First-principles data

At the HSE06-D3(BJ) on r²SCAN+rVV10 geometries level, bilayer WSSe in AbA/AbA stacking with the Se planes facing (bottom layer S-W-Se, top layer Se-W-S, read upward) (biaxially strained by +4%, stacking written from the bottom layer up, anion sites capitalized) (remark: not checked against measurements; sensitive to the layer spacing, which this method didn't relax) shows an energy relative to AbA BcB stacking of 139.82 meV per unit cell.